Relaxed structures from a DFT study of Zn on Al's site at the Al core of the 30° Shockley partial in AlP (F-43m)

They can include metastable forms and reference structures, such as a clean host or a free molecule. Learned potentials proposed many of the starting structures, and made any amorphous part.

The defect in the dipole's cell (Al287P288Zn, net moment 1 μB), relaxed in r2SCAN:
576
Lattice="20.7067 -18.9869 0.9243 19.6401 18.9869 -0.847 0 0 15.4947" pbc="T T T"
P 12.066 9.084 -0.367
Al 27.741 9.87 -0.304
P 16.601 5.921 -0.2
P 23.321 5.913 -0.168
Al 18.842 6.705 -0.167
Al 25.548 6.703 -0.218
P 18.815 9.073 -0.183
P 25.519 9.07 -0.227
Al 14.32 9.869 -0.249
Al 21.052 9.859 -0.177
P 14.345 12.239 -0.231
Al 16.59 13.032 -0.154
Al 23.284 13.017 -0.174
P 21.16 2.752 -0.087
Al 23.387 3.544 -0.108
Al 16.669 3.556 -0.133
P 21.055 12.23 -0.145
P 16.665 15.404 -0.068
P 23.308 15.388 -0.102
Al 14.695 0.403 0.039
Al 21.282 0.384 0.032
Al 18.908 16.204 -0.046
P 12.533 -0.444 0.127
Al 25.944 -2.768 0.222
Al 12.556 -2.819 0.272
P 28.296 -6.705 0.367
Al 10.36 -6.079 0.448
Al 30.546 -5.868 0.449
P 30.565 -3.475 0.357
P 10.397 -3.753 0.453
P 8.101 -6.761 0.571
Al 5.882 -2.795 0.682
Al 32.852 -2.736 0.765
P 5.932 -0.411 0.815
Al 3.773 0.427 0.919
P 39.796 -0.404 1.016
Al 37.568 0.392 1.068
P 33 -0.365 1.153
P 4.088 2.783 1.158
Al 6.363 3.553 1.223
P 6.42 5.925 1.324
Al 33.314 3.621 1.414
P 33.351 5.983 1.455
Al 8.682 6.689 1.498
Al 10.944 9.902 1.549
P 9.254 -0.593 1.613
P 11.03 2.715 1.607
P 31.087 2.918 1.573
P 13.215 5.918 1.646
Al 28.883 6.76 1.605
P 28.87 9.119 1.617
Al 13.27 3.548 1.721
P 26.674 5.926 1.711
Al 15.464 6.706 1.725
P 15.449 9.076 1.699
Al 24.402 9.856 1.719
P 24.397 12.225 1.747
P 17.798 2.758 1.826
P 24.511 2.755 1.833
Al 20.034 3.545 1.84
Al 26.73 3.553 1.773
P 19.967 5.913 1.777
Al 22.201 6.7 1.769
P 22.171 9.07 1.756
Al 17.693 9.865 1.752
P 17.709 12.237 1.783
Al 19.947 13.028 1.801
P 29.007 -0.422 1.867
Al 24.647 0.386 1.949
P 20.005 15.401 1.884
Al 22.238 16.204 1.862
P 15.723 -0.399 2.029
P 22.424 -0.409 1.974
Al 11.359 0.386 1.981
Al 17.946 0.394 1.984
P 18.089 -16.218 2.121
Al 20.322 -15.419 2.085
P 20.326 -3.561 2.104
Al 15.852 -2.768 2.133
Al 22.562 -2.776 2.11
P 20.391 -13.045 2.164
Al 22.632 -12.256 2.173
Al 15.94 -12.235 2.223
P 15.942 -9.867 2.248
P 22.656 -9.883 2.2
Al 18.175 -9.085 2.204
Al 24.901 -9.097 2.242
P 18.152 -6.715 2.188
P 24.893 -6.724 2.215
Al 20.387 -5.931 2.171
P 13.634 -3.571 2.231
P 27.096 -3.56 2.193
Al 29.341 -2.744 2.223
Al 31.07 0.638 2.163
Al 13.676 -5.943 2.269
Al 27.14 -5.931 2.281
Al 9.225 -2.898 2.304
P 29.41 -9.909 2.379
Al 11.469 -9.108 2.378
P 11.455 -6.746 2.409
P 31.67 -6.696 2.421
Al 6.982 -5.981 2.519
Al 33.933 -5.934 2.618
P 7 -3.615 2.568
Al 7.242 0.396 2.624
P 33.982 -3.561 2.708
Al 36.251 -2.786 2.797
P 2.744 -0.406 2.865
Al 0.528 0.402 2.915
P 36.463 -0.415 2.993
Al 34.243 0.364 3.079
P 7.544 2.718 3.144
P 34.392 2.758 3.312
Al 32.24 6.75 3.412
Al 9.825 3.464 3.479
Al 30.033 3.676 3.548
P 9.819 5.857 3.462
P 29.995 6.027 3.533
P 12.066 9.08 3.509
Al 12.065 6.694 3.562
P 25.526 9.08 3.646
Al 14.318 9.869 3.624
Al 27.752 9.882 3.568
P 14.339 12.244 3.645
P 14.406 2.753 3.696
P 27.857 2.756 3.697
Al 16.657 3.542 3.745
P 16.596 5.911 3.675
P 23.327 5.916 3.705
Al 18.838 6.701 3.707
Al 25.555 6.71 3.652
P 18.817 9.072 3.69
Al 21.055 9.862 3.696
P 21.067 12.236 3.727
Al 16.588 13.028 3.722
Al 23.3 13.029 3.699
Al 27.969 0.368 3.841
P 21.166 2.755 3.785
Al 23.392 3.546 3.763
P 16.645 15.401 3.812
P 23.36 15.407 3.77
Al 18.891 16.201 3.831
P 19.091 -0.404 3.915
P 25.746 -0.409 3.913
Al 14.539 0.394 3.933
Al 21.31 0.388 3.902
P 21.431 -16.211 4.016
Al 23.678 -15.414 4.026
Al 19.204 -2.772 4.033
P 12.279 -0.409 4.047
Al 16.974 -15.424 4.072
P 17.04 -13.045 4.144
P 23.752 -13.042 4.112
Al 19.274 -12.253 4.108
P 19.29 -9.879 4.137
Al 21.529 -9.092 4.134
P 21.513 -6.719 4.115
Al 17.034 -5.932 4.127
Al 23.756 -5.936 4.139
P 16.979 -3.564 4.065
P 23.7 -3.566 4.066
Al 25.942 -2.772 4.099
Al 26.002 -12.256 4.176
P 26.036 -9.879 4.192
Al 14.828 -9.091 4.197
P 14.807 -6.724 4.189
P 28.3 -6.7 4.242
P 30.573 -3.461 4.229
Al 12.492 -2.775 4.151
P 12.602 -9.882 4.284
Al 28.288 -9.088 4.293
Al 10.306 -5.918 4.33
Al 30.549 -5.864 4.327
P 10.258 -3.511 4.341
P 8.095 -6.738 4.445
Al 5.958 -2.791 4.55
Al 32.87 -2.757 4.646
P 6.224 -0.415 4.64
Al 3.956 0.395 4.764
Al 31.129 0.641 4.769
P 39.748 -0.408 4.904
Al 37.533 0.395 4.967
P 4.119 2.764 5.022
P 33.196 -0.428 5.055
Al 6.382 3.542 5.079
P 6.429 5.918 5.186
Al 33.342 3.624 5.274
P 33.361 5.985 5.33
Al 8.686 6.688 5.365
Al 10.944 9.902 5.424
P 10.984 2.684 5.507
P 31.135 2.898 5.463
P 13.203 5.899 5.524
Al 28.882 6.762 5.485
P 28.869 9.12 5.493
Al 13.245 3.523 5.604
Al 26.729 3.553 5.62
P 19.967 5.914 5.65
P 26.672 5.926 5.582
Al 15.456 6.695 5.596
Al 22.201 6.7 5.64
P 15.447 9.066 5.568
P 22.17 9.069 5.629
Al 17.691 9.86 5.623
Al 24.4 9.852 5.591
P 24.392 12.22 5.625
P 17.802 2.758 5.696
P 24.51 2.755 5.705
Al 20.037 3.546 5.71
P 17.712 12.232 5.653
Al 19.95 13.026 5.67
P 20.011 15.4 5.745
Al 22.244 16.208 5.72
P 15.74 -0.406 5.839
P 29.193 -0.357 5.779
Al 17.957 0.393 5.825
Al 24.637 0.385 5.836
P 22.416 -0.409 5.86
P 18.079 -16.216 5.995
Al 20.314 -15.416 5.96
P 20.388 -13.042 6.038
Al 22.628 -12.248 6.047
Al 20.387 -5.931 6.047
P 20.325 -3.561 5.984
Al 15.852 -2.773 5.989
Al 22.56 -2.777 5.984
Al 15.947 -12.232 6.096
P 15.945 -9.865 6.128
P 22.657 -9.875 6.074
Al 18.177 -9.084 6.08
Al 24.904 -9.089 6.119
P 18.151 -6.714 6.067
P 24.902 -6.714 6.089
Al 13.68 -5.949 6.125
P 13.636 -3.58 6.062
P 27.122 -3.54 6.063
Al 29.373 -2.708 6.108
Al 11.236 0.375 6.066
Al 11.468 -9.112 6.218
P 11.457 -6.752 6.214
Al 27.151 -5.917 6.156
P 29.411 -9.91 6.251
P 31.667 -6.695 6.297
Al 6.976 -5.99 6.404
Al 9.196 -2.893 6.405
Al 33.93 -5.94 6.506
P 6.976 -3.629 6.482
P 33.973 -3.566 6.594
Al 36.241 -2.784 6.686
P 2.771 -0.399 6.67
Al 0.551 0.402 6.749
Al 7.117 0.418 6.713
P 36.435 -0.409 6.908
Al 34.224 0.42 7.009
P 7.504 2.753 7.04
P 9.205 -0.583 7.083
P 34.402 2.79 7.196
P 9.811 5.869 7.338
Al 32.237 6.761 7.28
Al 9.801 3.482 7.367
Al 30.015 3.629 7.399
P 30.005 5.992 7.403
Al 12.061 6.697 7.436
P 12.066 9.081 7.382
Al 27.741 9.87 7.442
P 16.599 5.922 7.548
Al 25.548 6.702 7.523
P 25.518 9.07 7.519
Al 14.321 9.862 7.495
P 14.348 12.23 7.515
P 14.43 2.757 7.566
P 27.832 2.78 7.568
Al 23.388 3.544 7.635
Al 16.668 3.556 7.614
P 23.32 5.913 7.579
Al 18.841 6.705 7.58
P 18.814 9.074 7.565
Al 21.051 9.86 7.57
P 21.054 12.23 7.603
Al 16.593 13.027 7.592
Al 23.284 13.017 7.573
P 23.308 15.389 7.647
Al 28.015 0.418 7.675
P 21.16 2.752 7.659
P 16.667 15.399 7.678
Al 18.91 16.202 7.7
P 19.055 -0.402 7.793
P 25.794 -0.401 7.772
Al 14.694 0.403 7.786
Al 21.284 0.384 7.778
P 21.439 -16.212 7.88
Al 23.687 -15.416 7.887
P 16.961 -3.557 7.94
P 23.706 -3.56 7.935
Al 19.191 -2.769 7.907
P 12.532 -0.445 7.874
Al 16.99 -15.416 7.954
P 17.045 -13.04 8.021
P 23.755 -13.044 7.977
Al 26.007 -12.266 8.043
Al 19.278 -12.25 7.984
P 19.294 -9.877 8.012
Al 21.532 -9.089 8.009
P 21.518 -6.717 7.989
Al 17.023 -5.928 8.002
Al 23.76 -5.932 8.011
Al 12.556 -2.819 8.02
Al 25.948 -2.769 7.964
P 26.036 -9.887 8.064
Al 14.818 -9.084 8.071
P 14.791 -6.714 8.066
P 28.297 -6.705 8.116
P 30.56 -3.471 8.114
P 12.583 -9.859 8.157
Al 28.287 -9.092 8.167
Al 10.359 -6.079 8.195
Al 30.546 -5.869 8.21
P 10.396 -3.753 8.2
P 8.101 -6.761 8.318
Al 5.881 -2.795 8.429
Al 32.851 -2.77 8.548
P 5.932 -0.411 8.562
Al 3.773 0.427 8.668
P 39.808 -0.408 8.77
Al 37.586 0.39 8.836
P 33.051 -0.39 8.911
P 4.087 2.782 8.905
Al 6.362 3.552 8.97
P 6.42 5.924 9.071
Al 33.345 3.628 9.159
P 33.355 5.987 9.199
Al 8.681 6.688 9.245
P 31.108 2.925 9.348
Al 28.881 6.763 9.345
Al 10.943 9.904 9.298
P 9.253 -0.593 9.36
P 11.03 2.715 9.354
P 13.215 5.918 9.395
P 15.447 9.078 9.448
P 28.869 9.121 9.363
Al 13.27 3.549 9.468
Al 26.721 3.56 9.509
P 19.965 5.914 9.524
P 26.671 5.93 9.456
Al 15.463 6.708 9.473
Al 22.199 6.702 9.515
P 22.17 9.071 9.503
Al 17.691 9.866 9.5
Al 24.401 9.856 9.464
P 17.707 12.237 9.533
P 24.396 12.226 9.494
Al 19.945 13.027 9.55
P 17.797 2.759 9.573
P 24.507 2.755 9.577
Al 20.032 3.546 9.585
P 20.002 15.4 9.632
Al 22.236 16.203 9.611
P 22.426 -0.408 9.719
P 29.051 -0.42 9.672
Al 11.358 0.386 9.728
Al 17.944 0.394 9.73
Al 24.65 0.386 9.691
Al 20.328 -15.418 9.833
P 15.722 -0.399 9.776
Al 31.118 0.633 9.752
P 18.096 -16.218 9.87
P 20.393 -13.045 9.912
Al 22.633 -12.256 9.92
P 22.656 -9.882 9.948
P 18.152 -6.714 9.935
Al 20.388 -5.93 9.918
P 20.328 -3.56 9.851
P 27.09 -3.557 9.934
Al 15.852 -2.768 9.88
Al 22.564 -2.776 9.855
Al 15.946 -12.233 9.969
P 15.944 -9.866 9.995
Al 18.177 -9.084 9.951
Al 24.901 -9.096 9.99
P 24.892 -6.723 9.962
Al 13.676 -5.943 10.016
Al 27.14 -5.931 10.032
P 13.634 -3.571 9.978
Al 29.348 -2.777 10.013
P 29.409 -9.912 10.127
Al 11.469 -9.107 10.123
Al 9.224 -2.898 10.051
P 11.455 -6.745 10.156
P 31.671 -6.698 10.172
Al 6.981 -5.98 10.265
P 6.999 -3.614 10.316
Al 33.936 -5.921 10.362
P 33.982 -3.577 10.448
Al 7.242 0.396 10.371
Al 36.223 -2.805 10.54
P 2.747 -0.407 10.615
P 36.462 -0.426 10.746
Al 0.533 0.4 10.67
Al 34.259 0.383 10.856
P 7.544 2.717 10.892
P 34.411 2.774 11.058
Al 9.825 3.464 11.227
P 9.819 5.857 11.21
Al 32.243 6.752 11.157
Al 30 3.695 11.293
P 29.993 6.037 11.277
Al 12.064 6.697 11.31
P 12.066 9.081 11.257
Al 27.749 9.885 11.313
P 14.406 2.753 11.444
P 27.835 2.771 11.444
P 16.595 5.913 11.423
Al 25.55 6.714 11.396
P 18.816 9.073 11.438
P 25.525 9.083 11.392
Al 14.315 9.879 11.374
Al 21.053 9.863 11.444
P 14.333 12.251 11.397
Al 23.299 13.029 11.447
P 21.162 2.755 11.53
Al 16.656 3.544 11.492
Al 23.385 3.548 11.507
P 23.324 5.918 11.45
Al 18.837 6.702 11.455
P 21.066 12.236 11.475
Al 16.579 13.033 11.471
P 23.358 15.406 11.518
Al 21.304 0.388 11.643
Al 27.944 0.393 11.6
P 16.637 15.404 11.56
Al 18.88 16.198 11.578
P 19.087 -0.405 11.659
P 25.739 -0.412 11.659
Al 14.539 0.394 11.68
P 21.432 -16.213 11.766
Al 16.992 -15.415 11.822
Al 23.679 -15.416 11.775
P 16.98 -3.564 11.812
P 23.698 -3.566 11.813
Al 19.205 -2.773 11.78
Al 25.941 -2.779 11.848
P 12.278 -0.409 11.794
P 17.045 -13.039 11.893
P 23.75 -13.044 11.86
Al 26 -12.259 11.923
Al 19.278 -12.249 11.856
P 19.291 -9.876 11.885
P 26.031 -9.884 11.939
Al 14.829 -9.09 11.944
Al 21.53 -9.09 11.881
P 14.807 -6.724 11.936
P 21.512 -6.719 11.863
Al 17.034 -5.932 11.874
Al 23.756 -5.937 11.887
Al 12.492 -2.774 11.899
P 12.602 -9.881 12.03
Al 28.283 -9.093 12.041
P 28.292 -6.712 11.988
P 30.557 -3.482 11.967
Al 10.306 -5.918 12.077
Al 30.536 -5.852 12.071
P 10.258 -3.51 12.089
P 8.094 -6.736 12.191
Al 5.957 -2.792 12.298
Zn 32.85 -2.79 12.384
P 6.226 -0.415 12.388
Al 3.958 0.394 12.514
P 39.744 -0.41 12.654
Al 37.526 0.39 12.72
Al 31.115 0.647 12.722
P 33.149 -0.423 12.765
P 4.12 2.764 12.771
Al 6.382 3.542 12.827
P 6.429 5.917 12.933
Al 33.352 3.626 13.02
P 33.358 5.986 13.078
Al 8.686 6.69 13.112
P 31.119 2.928 13.196
Al 28.875 6.771 13.232
P 28.867 9.126 13.238
Al 10.944 9.912 13.169
P 10.985 2.685 13.255
P 13.203 5.9 13.272
P 26.666 5.935 13.328
Al 15.455 6.699 13.345
P 15.444 9.071 13.318
Al 24.4 9.852 13.34
P 17.802 2.758 13.444
P 24.498 2.756 13.449
Al 13.246 3.524 13.352
Al 26.71 3.565 13.374
P 19.967 5.914 13.397
Al 22.201 6.7 13.388
P 22.17 9.069 13.377
Al 17.689 9.863 13.372
P 17.708 12.234 13.401
P 24.392 12.22 13.373
Al 19.946 13.027 13.419
P 29.153 -0.374 13.522
Al 20.037 3.545 13.458
P 20.006 15.401 13.493
Al 22.24 16.208 13.467
P 15.74 -0.406 13.587
P 22.402 -0.412 13.602
Al 17.957 0.393 13.572
Al 24.617 0.387 13.578
P 18.08 -16.218 13.747
Al 20.315 -15.417 13.71
P 20.324 -3.562 13.731
Al 15.853 -2.773 13.736
Al 22.558 -2.778 13.733
P 20.388 -13.043 13.786
Al 15.946 -12.231 13.845
Al 22.628 -12.248 13.795
P 22.656 -9.876 13.822
Al 18.176 -9.084 13.828
P 18.15 -6.714 13.815
P 24.898 -6.716 13.837
Al 20.386 -5.932 13.795
P 13.636 -3.58 13.809
P 27.111 -3.54 13.816
Al 29.376 -2.744 13.83
Al 11.236 0.376 13.814
P 15.943 -9.864 13.875
Al 24.902 -9.09 13.866
Al 13.68 -5.949 13.872
Al 27.148 -5.919 13.901
P 29.412 -9.91 13.997
Al 11.469 -9.111 13.966
P 11.457 -6.751 13.961
P 31.669 -6.69 14.038
Al 6.976 -5.99 14.152
P 6.976 -3.63 14.23
Al 9.196 -2.893 14.153
Al 33.927 -5.899 14.255
P 33.974 -3.547 14.348
Al 36.214 -2.789 14.436
P 2.77 -0.4 14.417
Al 0.549 0.401 14.495
Al 7.118 0.418 14.461
P 36.396 -0.405 14.644
Al 34.172 0.432 14.736
P 9.206 -0.583 14.831
P 7.505 2.753 14.788
P 34.392 2.799 14.948
Al 32.235 6.76 15.032
Al 9.802 3.483 15.115
P 9.812 5.871 15.086
P 29.998 6.003 15.144
Al 29.995 3.643 15.155
Al 12.061 6.7 15.183
P 14.431 2.757 15.314
P 27.817 2.782 15.307
Al 27.972 0.418 15.418
P 19.054 -0.402 15.541
P 25.76 -0.402 15.508
P 21.439 -16.213 15.63
Al 23.686 -15.416 15.635
Al 16.982 -15.415 15.701
P 23.754 -13.044 15.725
Al 19.276 -12.25 15.732
P 21.516 -6.719 15.737
Al 17.023 -5.928 15.749
P 16.961 -3.557 15.688
P 23.702 -3.562 15.686
Al 19.191 -2.77 15.655
P 17.043 -13.039 15.768
Al 26.007 -12.266 15.79
P 19.293 -9.877 15.759
P 26.036 -9.887 15.811
Al 14.817 -9.084 15.819
Al 21.531 -9.09 15.757
P 14.791 -6.715 15.813
Al 23.758 -5.933 15.759
P 12.582 -9.859 15.905
Al 28.287 -9.092 15.911
